DFT results

* triclinic SbPbF7 (P-1): r2SCAN+rVV10 distance from Sb to its farthest first-shell neighbor 1.904 angstrom
* rhombohedral RuCu3Al3 (R3m), +2% axial strain along [11-20] at fixed cross-section: PBEsol D(E) averaged from about 0.2 eV below to about 0.2 eV above EF 0.544 states/eV per atom, strain energy Es 3.047 meV/atom, σ (uniaxial, tension positive) 3.608 GPa
* cubic CePt4In (F-43m), (001)-plane biaxial strain: +2%: PET-OMat-S (machine-learned potential) strain energy Es 8.531 meV/atom, mean in-plane stress σ∥ (positive = tensile) 3.488 GPa
* monoclinic C10H24N2NiO6 (C2), under an applied pressure of 4 GPa: TASK highest spin moment of any atom 1.677 μ_B
* ScHfP2 (P4/mmm): PET-OMAD-S (machine-learned potential) E_f -1.48 eV per atom
* monoclinic Y6AsBi3Sb2 (C2), +3% [100] uniaxial strain: PBEsol mean atomic volume 28.8 Å3/atom
* monoclinic PbGe2Cl6 (C2/m), -1% [100] uniaxial strain: optB88-vdW me* 0.51 m₀
* IrMoO5 (Amm2): PBEsol D(E) averaged from about 0.2 eV below to about 0.2 eV above EF 0.269 states/eV per atom
* wurtzite-derived zinc silicon nitride: PBEsol photon energy at which the absorption coefficient reaches 10 μm⁻¹ 4.793 eV, spectral reflectance at 589 nm 16.45 %, 589 nm refractive index 2.365, k (589 nm) 0.000, 193 nm refractive index 2.893, k (193 nm) 1.296; vs experiment: ZnSiN2 (Pna21): refractive index = 2.179 (film, at 676.4 nm, in the basal plane, TE min guided mode, assumed to be n_x)
* tetragonal Fe3CoMnNi (P4mm): PBEsol magnetic moment per atom 1.79 μ_B/atom
* Ca4SbBr5 (C2/m), -1.5% uniaxial strain along [010]: PBEsol direction-averaged hole mass mh (harmonic mean) 0.461 m₀, strain energy Es 0.907 meV/atom, σ (uniaxial, tension positive) -0.600 GPa
* trigonal Ca2SeF2 (P-3m1): SevenNet-l3i5 (machine-learned potential) C44 38.17 GPa, Poisson's ratio νH in the Hill approximation 0.256, aggregate compressional wave velocity VP 5.334 km s⁻¹, polycrystalline transverse sound velocity 3.057 km s⁻¹, Debye temperature from elastic wave velocities 378.1 K
* monoclinic MnSb4Se7 (C2/m), ferromagnetic alignment: r2SCAN mean atomic volume 27.6 Å3/atom
* CaCu4SbAs (Cmmm): r2SCAN mean atomic volume 16.8 Å3/atom
* orthorhombic La2Co4MgZn (Amm2): PBEsol E_f 0.11 eV per atom
* tetragonal V4WIr5 (P4/mmm): MACE-MPA-0 (machine-learned potential) bulk modulus K 270 GPa
* CdHg2SSe2 (Imm2): MACE-MPA-0 (machine-learned potential) softest optical mode frequency at q = 0 (negative if unstable) 24.84 cm^-1
* C2N2S3 (Pnma), at 2 GPa: rev-vdW-DF2 me* 0.76 m₀
* cubic In2CuSn (Fm-3m), under an applied pressure of 4 GPa: LDA D(E) averaged from about 0.2 eV below to about 0.2 eV above EF 0.522 states/eV per atom
* Y2ZnSi (P4/mmm), on the lattice of La2ZnSi: r2SCAN mean carrier speed at the Fermi energy 3.891 10⁵ m/s
* rhombohedral HfZr6N7 (R-3m), under an applied pressure of 12 GPa: r2SCAN relative change in volume ΔV/V0 -4.052 %
* rhombohedral ordered HgSe0.8Te0.2 (R3m), keeping the Cd5Se4Te lattice: AM05 computed band-gap energy 0.00 eV
* tetragonal In4PBi2Sb (I-4): rSCAN (remark: doubtful: it includes the strain energy of another functional's geometry) E_f -0.17 eV per atom
* rhombohedral Au2AlFeO4 (R-3m): r2SCAN D(E) averaged from about 0.2 eV below to about 0.2 eV above EF 0.148 states/eV per atom, DOS spin polarization near EF -41.10 %, VRH shear modulus G 62.28 GPa, VRH-averaged elastic modulus E 167.2 GPa, C11 258.4 GPa, C12 99.46 GPa